| Compound | Case | Method | Length of its Si-Si bond to the surface (before the kick) [Å] | pre-kick mean Si-H bond length in the group [Å] | Initial Si-F bond length within the group [Å] | sum of Bader charges over the group's atoms prior to recoil [e] |
|---|---|---|---|---|---|---|
| H-passivated Si(110) (initially one H per top-layer Si) with HF added at a coverage of 3.2 nm⁻² | recoil ejection of SiH2F from the surface, kick along the outward normal to the group SiH2F as a whole, which has 1 Si-Si bond to the surface and whose Si lies 0.95 Å below the highest atom, 1.25 nm² cell at 0 K | r2SCAN | 2.35 | 1.48 | 1.62 | -0.09 |